Calculated properties

At the r2SCAN with semicore states level, an O atom (bonded to 1 Ga and 3 Zn at 1.97 to 2.03 Å) in amorphous InGaZnO4 (cooled at 270 K/ps) (defect-free, quenched sample 4) (remark: such values missed their lab check; a learned potential made the glass) shows an oxygen-17 quadrupolar coupling C_Q of -2.06 MHz.
At the LAK on r2SCAN geometries level, an O atom (bonded to 1 In, 1 Ga and 2 Zn; 3.83 Å from the defect) at interstitial H (charge -1; as H on metal; nearest metals Ga at 1.5 Å, Ga at 2.3 Å, Zn at 2.5 Å, Zn at 3.0 Å and Ga at 3.1 Å) in amorphous oxide with a metal composition of In:Ga:Zn = 1:1:4 (remark: such values missed their lab check; a learned potential made the glass; usually not the lowest form at this charge) shows an oxygen-17 quadrupolar coupling C_Q of 2.32 MHz.
According to DFT (r2SCAN), an O atom (bonded to 2 In and 1 Zn; 2.84 Å from the defect) at an O vacancy (charge 0; the missing O was bonded to 2 In and 2 Zn; nearest metals In at 1.7 Å, In at 2.2 Å, Zn at 2.2 Å, Zn at 2.6 Å and In at 3.4 Å) in amorphous oxide with a metal composition of In:Ga:Zn = 4:2:3 (remark: such values missed their lab check; a learned potential made the glass) has an oxygen-17 quadrupolar coupling C_Q of 6.16 MHz and a η_Q of 0.25.
At the LAK on r2SCAN geometries level, an O atom (bonded to 1 In, 1 Ga and 1 Zn; to 1 In, 1 Ga and 2 Zn without the defect; 3.92 Å from the defect) at an O vacancy holding two H (charge 0; as two H on metals; the missing O was bonded to 1 In, 2 Ga and 1 Zn; nearest metals Ga at 1.8 Å, Ga at 2.1 Å, In at 2.1 Å, Zn at 2.6 Å and Zn at 3.6 Å) in amorphous oxide with a metal composition of In:Ga:Zn = 1:2:1 (remark: such values missed their lab check; a learned potential made the glass) shows an oxygen-17 quadrupolar coupling C_Q of -4.29 MHz.
At the HSE06 on r2SCAN geometries level, an O atom (bonded to 1 In and 3 Zn; 3.42 Å from the defect) at an O vacancy (charge +2; the missing O was bonded to 1 Ga and 3 Zn; nearest metals Ga at 2.1 Å, Zn at 2.4 Å, Zn at 2.4 Å, Zn at 2.6 Å and Zn at 2.9 Å) in amorphous In-Ga-Zn oxide (In:Ga:Zn = 1:3:6) (remark: such values missed their lab check; a learned potential made the glass; includes a lasting rearrangement of the glass) shows an oxygen-17 quadrupolar coupling C_Q of -1.02 MHz.
According to DFT (r2SCAN), an O atom (bonded to 2 In, 1 Ga and 1 Zn; 3.70 Å from the defect) at an O vacancy (charge 0; the missing O was bonded to 1 In, 1 Ga and 1 Zn; nearest metals Ga at 1.4 Å, Zn at 2.0 Å, In at 2.0 Å, In at 3.3 Å and Zn at 3.4 Å) in amorphous In-Ga-Zn oxide (In:Ga:Zn = 2:3:1) (remark: such values missed their lab check; a learned potential made the glass) has an oxygen-17 quadrupolar coupling C_Q of -3.42 MHz and a η_Q of 0.52.